Calculated properties

triclinic LiLa2Cr3O6(CO3)2 (P-1); r²SCAN (remark: the magnetic order is undecided); max. atomic moment 2.38 Bohr magnetons; Js 0.00 T; energy by which FM order is favored over the best competing order -75 meV per magnetic atom
triclinic lanthanum gold indium oxide (LaAu2InO4) (P-1); r²SCAN; density 9.42 g/cm³; formation energy ΔEcp relative to the most competing phases 197 meV per atom; E_coh 4.71 eV atom⁻¹; DOS at the Fermi level 0.22 per eV per atom